DFT results

CoAlO3 [R-3]; r²SCAN+U; formation energy -2.3 eV per atom
TiNiGe [Pnma]; r2SCAN; formation energy -0.7 eV per atom
Ti6CN3 [P2_1/m]; r2SCAN; formation energy -1.4 eV per atom
La2TiAu4O2 [Ccce]; r2SCAN; formation energy -1.6 eV per atom
AgTeOF5 [P-1]; r2SCAN; formation energy -1.8 eV per atom
AcS2 [P-1]; r2SCAN; formation energy -2.1 eV per atom
Pt2SeO5 [P3m1]; r²SCAN+rVV10; formation energy -0.5 eV per atom
Y5ThCo3C6 [Imm2]; r2SCAN; formation energy -0.3 eV per atom